Simulation summary

## calcium-doped Zn0.67Mg0.33O, rocksalt phase, doping level 4.17% of cation sites, relaxed lattice parameters and positions (zero stress), one Zn30Mg16Ca2O48 SQS, no configurational averaging
HSE06 on r²SCAN+rVV10 geometries results
remark: not checked against measurements
valence-band-edge shift from the wurtzite phase, referenced to the anions: 0.40 eV
conduction band minimum relative to that of the wurtzite phase, anion-aligned: 0.55 eV

## sphalerite-type AlN with 6.25% Ca occupancy of the cation sites and a compensating vacancy fraction of 2.08% on the N sites, relaxed lattice parameters and positions (zero stress), one Al45Ca3N47 SQS, no configurational averaging
HSE06 on r²SCAN+rVV10 geometries results
remark: not checked against measurements
valence-band-edge shift from the wurtzite phase, referenced to the anions: 0.23 eV
conduction band minimum relative to that of the wurtzite phase, anion-aligned: -0.86 eV

## (Be, Ti) co-doped layered hexagonal AlN with 25% Be and 25% Ti on the cation sites, layers held flat, relaxed lattice parameters and positions (zero stress), one Al24Be12Ti12N48 SQS, no configurational averaging
HSE06 on r²SCAN+rVV10 geometries results
remark: not checked against measurements
valence-band-edge shift from the wurtzite phase, referenced to the anions: 1.29 eV
conduction band minimum relative to that of the wurtzite phase, anion-aligned: -0.40 eV